[HSE06] TlBaInF6 in F-43m: calculated Eg (direct) = 6.44 eV, crystallographic density Dx = 6.02 g/cc, E_compound − E_competing phases = 120 meV/atom